DFT results

hexagonal IrAuO2 in P63/mmc, No. 194 was studied in DFT (LDA), where its elastic constant C33 equals 358.2 GPa, its elastic constant C44 equals 19.87 GPa, its Poisson's ratio (Hill average) equals 0.412, its longitudinal speed of sound in a polycrystal equals 4.483 km/s, its transverse speed of sound in a polycrystal equals 1.732 km/s and its elastic Debye temperature equals 251.0 K.
Hf3TiC2N2 in P-6m2 was studied in DFT-PBEsol, where its elastic constant C33 equals 566.0 GPa, its elastic constant C44 equals 63.63 GPa, its Poisson's ratio (Hill average) equals 0.296, its longitudinal speed of sound in a polycrystal equals 5.968 km/s, its transverse speed of sound in a polycrystal equals 3.215 km/s and its elastic Debye temperature equals 475.4 K.
Within DFT-PBEsol, trigonal SnMgF6 in P312, No. 149 is found to have an elastic constant C33 of 106.8 GPa, an elastic constant C44 of 48.37 GPa, a Poisson's ratio (Hill average) of 0.216, a longitudinal speed of sound in a polycrystal of 4.626 km/s, a transverse speed of sound in a polycrystal of 2.785 km/s and an elastic Debye temperature of 393.0 K.
tetragonal AlCu5Ag2 in I4/mmm, No. 139 was studied in DFT-PBEsol, where its elastic constant C33 equals 183.2 GPa, its elastic constant C44 equals 86.68 GPa, its Poisson's ratio (Hill average) equals 0.333, its longitudinal speed of sound in a polycrystal equals 4.944 km/s, its transverse speed of sound in a polycrystal equals 2.475 km/s and its elastic Debye temperature equals 350.6 K.
tetragonal Pt3W2 in I4/mmm, No. 139 was studied in DFT-r2SCAN, where its elastic constant C33 equals 453.9 GPa, its elastic constant C44 equals 119.9 GPa, its Poisson's ratio (Hill average) equals 0.312, its longitudinal speed of sound in a polycrystal equals 4.731 km/s, its transverse speed of sound in a polycrystal equals 2.473 km/s and its elastic Debye temperature equals 331.7 K.
Pd2Au3In3 in P-62m was studied in DFT-HSE06, where its elastic constant C33 equals 127.3 GPa, its elastic constant C44 equals 49.43 GPa, its Poisson's ratio (Hill average) equals 0.345, its longitudinal speed of sound in a polycrystal equals 3.627 km/s, its transverse speed of sound in a polycrystal equals 1.766 km/s and its elastic Debye temperature equals 223.7 K.
tetragonal Ir2YB2C in I4/mmm, No. 139 was studied in DFT-PBEsol, where its elastic constant C33 equals 346.9 GPa, its elastic constant C44 equals 29.99 GPa, its Drude plasma energy (mean over directions) equals 5.080 eV, its Drude plasma energy (in the basal plane) equals 5.367 eV, its Drude plasma energy (along c) equals 4.449 eV and its resistivity times mean free path, ρλ (mean over directions) equals 12.28 10⁻¹⁶ Ω m².
tetragonal SnCu2Mg in P4/mmm, No. 123 was studied in DFT-PBEsol, where its elastic constant C33 equals 118.5 GPa, its elastic constant C44 equals 34.63 GPa, its Poisson's ratio (Hill average) equals 0.352, its longitudinal speed of sound in a polycrystal equals 4.300 km/s, its transverse speed of sound in a polycrystal equals 2.055 km/s and its elastic Debye temperature equals 273.4 K.
tetragonal Cu5AgTa2 in P4/mmm, No. 123 was studied in DFT-PBEsol, where its elastic constant C33 equals 223.3 GPa, its elastic constant C44 equals 117.3 GPa, its Poisson's ratio (Hill average) equals 0.357, its longitudinal speed of sound in a polycrystal equals 4.721 km/s, its transverse speed of sound in a polycrystal equals 2.226 km/s and its elastic Debye temperature equals 313.5 K.
LaPdZnGe2 in I-4m2 was studied in DFT-PBEsol, where its elastic constant C33 equals 171.3 GPa, its elastic constant C44 equals 45.36 GPa, its Poisson's ratio (Hill average) equals 0.304, its longitudinal speed of sound in a polycrystal equals 4.563 km/s, its transverse speed of sound in a polycrystal equals 2.421 km/s and its elastic Debye temperature equals 302.9 K.
Within DFT-PBEsol, Nb2WAu2 in I4/mmm is found to have an elastic constant C33 of 309.0 GPa, an elastic constant C44 of 83.95 GPa, a Drude plasma energy (mean over directions) of 3.464 eV, a Drude plasma energy (in the basal plane) of 3.161 eV, a Drude plasma energy (along c) of 4.001 eV and a resistivity times mean free path, ρλ (mean over directions) of 17.84 10⁻¹⁶ Ω m².
tetragonal ZrSrO2Te in P4mm, No. 99 was studied in DFT-PBEsol, where its elastic constant C33 equals 96.94 GPa, its elastic constant C44 equals 17.89 GPa, its Poisson's ratio (Hill average) equals 0.333, its longitudinal speed of sound in a polycrystal equals 4.967 km/s, its transverse speed of sound in a polycrystal equals 2.486 km/s and its elastic Debye temperature equals 301.3 K.
hexagonal LiKSe in P-6m2, No. 187 was studied in optPBE-vdW, where its elastic constant C33 equals 40.57 GPa, its elastic constant C44 equals 10.98 GPa, its Poisson's ratio (Hill average) equals 0.226, its longitudinal speed of sound in a polycrystal equals 4.132 km/s, its transverse speed of sound in a polycrystal equals 2.459 km/s and its elastic Debye temperature equals 272.1 K.
trigonal Al2Zn2CaBa in P-3m1, No. 164 was studied in DFT-HSE06, where its elastic constant C33 equals 74.33 GPa, its elastic constant C44 equals 23.44 GPa, its Poisson's ratio (Hill average) equals 0.194, its longitudinal speed of sound in a polycrystal equals 4.640 km/s, its transverse speed of sound in a polycrystal equals 2.859 km/s and its elastic Debye temperature equals 318.6 K.
Within DFT-PBEsol, PdNiCu4 in P4/mmm is found to have an elastic constant C33 of 192.0 GPa, an elastic constant C44 of 115.0 GPa, a Drude plasma energy (mean over directions) of 6.375 eV, a Drude plasma energy (in the basal plane) of 6.528 eV, a Drude plasma energy (along c) of 6.059 eV and a resistivity times mean free path, ρλ (mean over directions) of 7.758 10⁻¹⁶ Ω m².
tetragonal NbZrGe2Sb2 in P4mm, No. 99 was studied in DFT-HSE06, where its elastic constant C33 equals 262.1 GPa, its elastic constant C44 equals 91.95 GPa, its Poisson's ratio (Hill average) equals 0.199, its longitudinal speed of sound in a polycrystal equals 5.553 km/s, its transverse speed of sound in a polycrystal equals 3.403 km/s and its elastic Debye temperature equals 413.4 K.
Within DFT-PBEsol, tetragonal Rh2CaSrGe2 in P4mm, No. 99 is found to have an elastic constant C33 of 39.23 GPa, an elastic constant C44 of 33.93 GPa, a Drude plasma energy (mean over directions) of 3.583 eV, a Drude plasma energy (in the basal plane) of 3.463 eV, a Drude plasma energy (along c) of 3.812 eV and a resistivity times mean free path, ρλ (mean over directions) of 16.21 10⁻¹⁶ Ω m².
Within DFT-PBEsol, rhombohedral Zn4HgSSe4 in R3m, No. 160 is found to have an elastic constant C33 of 118.4 GPa, an elastic constant C44 of 22.00 GPa, a Poisson's ratio (Hill average) of 0.324, a longitudinal speed of sound in a polycrystal of 4.053 km/s, a transverse speed of sound in a polycrystal of 2.068 km/s and an elastic Debye temperature of 243.0 K.
tetragonal NbBaNO2 in P4mm, No. 99 was studied in DFT-r2SCAN, where its elastic constant C33 equals 79.89 GPa, its elastic constant C44 equals 81.01 GPa, its Poisson's ratio (Hill average) equals 0.238, its longitudinal speed of sound in a polycrystal equals 5.624 km/s, its transverse speed of sound in a polycrystal equals 3.297 km/s and its elastic Debye temperature equals 445.0 K.
Within DFT-PBEsol, hexagonal HfScN in P-6m2, No. 187 is found to have an elastic constant C33 of 244.1 GPa, an elastic constant C44 of 48.18 GPa, a Poisson's ratio (Hill average) of 0.251, a longitudinal speed of sound in a polycrystal of 5.302 km/s, a transverse speed of sound in a polycrystal of 3.058 km/s and an elastic Debye temperature of 409.3 K.
tetragonal CuAg2W in P4/mmm, No. 123 was studied in DFT-PBEsol, where its elastic constant C33 equals 207.2 GPa, its elastic constant C44 equals 83.98 GPa, its Poisson's ratio (Hill average) equals 0.359, its longitudinal speed of sound in a polycrystal equals 4.411 km/s, its transverse speed of sound in a polycrystal equals 2.068 km/s and its elastic Debye temperature equals 281.4 K.
Within DFT-PBEsol, hexagonal Al2In3Ti3 in P-62m, No. 189 is found to have an elastic constant C33 of 182.5 GPa, an elastic constant C44 of 95.17 GPa, a Poisson's ratio (Hill average) of 0.225, a longitudinal speed of sound in a polycrystal of 5.542 km/s, a transverse speed of sound in a polycrystal of 3.302 km/s and an elastic Debye temperature of 414.4 K.
Cs2Na2SIBr in I4mm was studied in DFT-PBEsol, where its elastic constant C33 equals 15.64 GPa, its elastic constant C44 equals 2.76 GPa, its Poisson's ratio (Hill average) equals 0.264, its longitudinal speed of sound in a polycrystal equals 2.417 km/s, its transverse speed of sound in a polycrystal equals 1.369 km/s and its elastic Debye temperature equals 134.1 K.
Within DFT-HSE06, tetragonal Ag4TiMg3 in P4/mmm, No. 123 is found to have an elastic constant C33 of 94.75 GPa, an elastic constant C44 of 53.45 GPa, a Poisson's ratio (Hill average) of 0.305, a longitudinal speed of sound in a polycrystal of 4.346 km/s, a transverse speed of sound in a polycrystal of 2.300 km/s and an elastic Debye temperature of 291.7 K.